Computed values

Compound, Space group, Case, Functional, Remark, Ionization energy [eV]
HfSi2O6, C2/c, "(11-1) surface, ending in O over Si, from the bulk band edges", HSE, -, 9.55
ordered AgIn0.5Ga0.5Te2 (101) surface, I-4, "top layer Te, then Ga, Te and In, from the bulk band edges", HSE, -, 5.49
ZnGeAsP, I212121, "(110) surface, ending in ZnGeAs2 over ZnGeP2, from the bulk band edges", r²SCAN, -, 5.20
niobium tetrafluoride (001) surface, I4/mmm, "top layer F, then NbF2, from the bulk band edges", r²SCAN+rVV10, -, 6.17
Al4CN2O (101) surface, I-42m, "top layer half a plane of O, then Al, from the bulk band edges", HSE, -, 5.87
Ba3FeN3 (0001) surface, P63/m, "top layer Ba3FeN3, then Ba3FeN3, from the bulk band edges", r²SCAN, -, 2.15
GaS9Y5 (11-1) surface, P-1, "top layer Y5S9, then 2 Ga, from the bulk band edges", HSE, -, 6.17
LaBO3, Pnma, "(001) surface, ending in O over La, from the bulk band edges", r²SCAN, -, 5.39
beta-beryllium nitride (10-10) surface, -, "top layer Be2N, then Be2N2, from the bulk band edges", HSE, -, 5.70
sodium tetrahydroxozincate (010) surface, P21/c, "top layer H, then Na, H (out of OH2), O, OH (out of OH2) and OH, from the bulk band edges", r²SCAN, -, 4.82
Ba5N6Si2 (010) surface, P212121, "top layer Ba, then Ba, N and N, from the bulk band edges", HSE, "The ionisation energy lies outside the usual range, so it may be wrong", 1.71
CaCu2O3, Pmmn, "(100) surface, ending in CaCu2O3 over CaCu2O3, from the bulk band edges", HSE, -, 5.00